First-principles data

r2SCAN+rVV10 run on pristine NiSi(010) in the Pnma setting with b as the smallest lattice parameter, surface Ni atom (bonded to 4 Si, and to N of the adsorbate; 0.3 Å above the adsorbate-free surface's top heavy atom) beside reacted Ta(NMe2)5 (split into C8H24N4Ta (on Ni and Si) and C2H6N (on Ni and Si)), surface coverage 0.44 nm⁻² (remark: the thin slab distorts; the surface is metastable, as it has a lower form; other products may be lower) finished: shortest Ni–Si bond length = 2.23 Å, maximum bond distance r_max(Ni–Si) = 2.32 Å, Ni–N bond length to the adsorbate = 2.15 Å